the reaction Ru(C2H5)Cp(CO)* → Ru(C2H5)(Cp)* + CO* on Ru(10-15) | r2SCAN+rVV10//rev-vdW-DF2 (remark: this method puts whole depositions too far uphill) | reaction energy (each species adsorbed separately): -0.34 eV
amorphous SiO₂ with 4.1 OH/nm², reaction O-H* + Hf(OiPr)4 → O-Hf(OiPr)3* + iPrOH (Hf(OiPr)4 = tetraisopropoxohafnium) at a full inhibitor layer of acetic acid (bound by AcOH + OH* → C2H3O2* + H2O; 3.4 per nm²), surface cell area 1.45 nm² | HSE06-D3(BJ)//r2SCAN+rVV10 (remark: not checked against measurements; one patch of a glass that a learned potential made; the separated products may be too high; the slab has a lower form) | reaction energy (from the separated reactants to the separated products): -0.66 eV